{"compound": "ZrSiGe2", "space_group": "P-4m2, tetragonal", "method": "revPBE", "density of states within about 0.2 eV of the Fermi level [states/eV per atom]": 0.510, "mean Fermi velocity [10⁵ m/s]": 2.936}
{"compound": "Ga3AlSb4", "space_group": "R3m", "system": "+1.12% shear strain between [0001] and [1-100]", "method": "PBE", "calculated band gap [eV]": 0.00}
{"compound": "CrN (chromium(III) nitride)", "space_group": "I4/mmm, tetragonal", "system": "biaxial ε_∥ = +0.5%, (001) plane", "method": "PBEsol", "remark": "doubtful", "density of states within about 0.4 eV of the Fermi level [states/eV per atom]": 0.628}
{"compound": "gallium aluminum arsenide Ga2AlAs3", "space_group": "Cc, monoclinic", "method": "PET-OMAD-S (machine-learned potential)", "shear modulus (Hill average) [GPa]": 36.74, "Young's modulus (Hill average) [GPa]": 92.69, "highest zone-centre vibration of the computed cell [cm⁻¹]": 342.7, "energy relative to the Imm2 order [meV/atom]": -0.039}
{"compound": "wurtzite aluminum monophosphide", "space_group": "P63mc, hexagonal", "system": "biaxial ε_∥ = +2%, (0001) plane", "method": "PBEsol", "lattice constant a [Å]": 3.936, "lattice constant c [Å]": 6.272, "density [g/cm³]": 2.287, "mean distance to the nearest neighbour [Å]": 2.380, "shortest distance from P to its first shell of neighbours [Å]": 2.380, "longest distance from P to its first shell of neighbours [Å]": 2.395, "observed": "unstrained AlP (cubic, F-43m): density 2.4 g/cm³ (300 K)"}
{"compound": "NiBr2 (nickelous bromide)", "space_group": "R-3m, rhombohedral", "system": "+2.4% (0001) biaxial strain, out-of-plane dimension fixed", "method": "vdW-DF-C09", "lowest optical phonon at the zone centre (negative if imaginary) [cm⁻¹]": 108.4}
{"compound": "Hg2CoNb2O8", "space_group": "C2/c", "method": "PBE+U", "largest spin moment on one atom [μB]": 2.750}
{"compound": "ordered Sn0.25Si0.75C", "space_group": "P-43m, cubic", "system": "[111] axis strained by -3.6%, remaining dimensions unchanged", "method": "MACE-MPA-0 (machine-learned potential)", "energy relative to the unstrained cell [meV/atom]": 18.65, "uniaxial stress, positive in tension [GPa]": -14.69}